When Ni3Sn4 in C2/m (+1.6% biaxial strain in the (010) plane) is calculated with AM05, the electronic DOS in a window of about ±0.2 eV centered on the Fermi energy is 0.397 states/eV per atom.
When Cd3B2Sn3C2 in #187 is calculated with SCAN (remark: doubtful), the electronic DOS in a window of about ±0.2 eV centered on the Fermi energy is 0.219 states/eV per atom.
When NbWS2Se2 in #156 is calculated with DFT-r2SCAN, the electronic DOS in a window of about ±0.2 eV centered on the Fermi energy is 0.448 states/eV per atom.
We ran PBE+D3(BJ) on AlB3P4 in #44 (remark: doubtful) and found that its electronic DOS in a window of about ±0.2 eV centered on the Fermi energy is 0.047 states/eV per atom.
When Hf3CoRu2B3 in #38 (-1% biaxial strain in the (100) plane) is calculated with DFT-PBE, the electronic DOS in a window of about ±0.2 eV centered on the Fermi energy is 0.296 states/eV per atom.
When Ta2Se5 in P2/m is calculated with r2SCAN+rVV10, the electronic DOS in a window of about ±0.2 eV centered on the Fermi energy is 0.572 states/eV per atom.
We ran WC on ordered Sn1.5Si1.5C in #156 (on the lattice of Ge3Si3C2) and found that its electronic DOS in a window of about ±0.2 eV centered on the Fermi energy is 0.411 states/eV per atom.
When HfCoNiSi2 in #119 (+2.4% shear strain between [001] and [110]) is calculated with DFT-PBE, the electronic DOS in a window of about ±0.2 eV centered on the Fermi energy is 0.537 states/eV per atom, the spin polarization P close to the Fermi level is 9.30 % and the largest local spin magnetic moment μ_spin is 0.523 μB.
When VSnSe4 in #164 (-0.75% uniaxial strain along [11-20]) is calculated with DFT (LDA), the electronic DOS in a window of about ±0.2 eV centered on the Fermi energy is 0.444 states/eV per atom, the spin polarization P close to the Fermi level is 66.70 % and the largest local spin magnetic moment μ_spin is 1.532 μB.
When TiTa in #59 is calculated with DFT-r2SCAN, the electronic DOS in a window of about ±0.2 eV centered on the Fermi energy is 0.946 states/eV per atom.
We ran RPBE on Ta3CN2 in #38 (-1.2% biaxial strain in the (001) plane) and found that its electronic DOS in a window of about ±0.2 eV centered on the Fermi energy is 0.210 states/eV per atom.
We ran DFT-PBE on NaHgCl2 in #123 and found that its electronic DOS in a window of about ±0.2 eV centered on the Fermi energy is 0.262 states/eV per atom and its average electron speed at the Fermi level is 6.403 10⁵ m/s.
When ordered Sn0.125Ge0.625Si0.25 in #156 (-1.5% uniaxial strain along [0001]) is calculated with DFT-r2SCAN, the electronic DOS in a window of about ±0.2 eV centered on the Fermi energy is 0.053 states/eV per atom, the strain-induced change in total energy is 2.777 meV per atom and the uniaxial stress (+ tensile, − compressive) is -2.432 GPa.
When Sn4C3Ge in P3m1 is calculated with DFT (LDA), the electronic DOS in a window of about ±0.2 eV centered on the Fermi energy is 0.233 states/eV per atom.
We ran DFT-r2SCAN on TlInBi2 in #123 and found that its electronic DOS in a window of about ±0.2 eV centered on the Fermi energy is 0.486 states/eV per atom and its average electron speed at the Fermi level is 8.994 10⁵ m/s.
We ran DFT (LDA) on TiS in #194 (-1% uniaxial strain along [0001]) and found that its electronic DOS in a window of about ±0.2 eV centered on the Fermi energy is 0.603 states/eV per atom, its average electron speed at the Fermi level is 2.930 10⁵ m/s, its strain-induced change in total energy is 1.272 meV per atom and its uniaxial stress (+ tensile, − compressive) is -2.666 GPa.
We ran DFT-PBEsol on CuIn2 in #38 and found that its electronic DOS in a window of about ±0.2 eV centered on the Fermi energy is 0.384 states/eV per atom.
We ran DFT-r2SCAN on CoPt2NiSi4 in #6 (+1.5% biaxial strain in the (001) plane) and found that its electronic DOS in a window of about ±0.2 eV centered on the Fermi energy is 0.253 states/eV per atom, its strain-induced change in total energy is 6.111 meV per atom and its average in-plane stress (tensile positive) is 4.798 GPa.
When KScNb2O6 in #123 is calculated with DFT-r2SCAN, the electronic DOS in a window of about ±0.2 eV centered on the Fermi energy is 0.487 states/eV per atom.
We ran DFT-PBEsol on a 2D form of NbWTe4 (remark: doubtful: the average over energy may be far from the value at the Fermi level itself, and can even change the other way) and found that its electronic DOS in a window of about ±0.2 eV centered on the Fermi energy is 0.657 states/eV per atom.
When LiRh2As in #225 is calculated with DFT-r2SCAN, the electronic DOS in a window of about ±0.2 eV centered on the Fermi energy is 0.541 states/eV per atom and the average electron speed at the Fermi level is 2.939 10⁵ m/s.
When InBP2 in #164 is calculated with optB88-vdW, the electronic DOS in a window of about ±0.2 eV centered on the Fermi energy is 0.341 states/eV per atom.
We ran DFT (LDA) on Zr2NiZnAl2 in #12 and found that its electronic DOS in a window of about ±0.2 eV centered on the Fermi energy is 0.743 states/eV per atom.
When LiAg2Tl in #139 (on the lattice of LiPd2Tl) is calculated with DFT-PBEsol, the electronic DOS in a window of about ±0.2 eV centered on the Fermi energy is 0.269 states/eV per atom and the average electron speed at the Fermi level is 12.38 10⁵ m/s.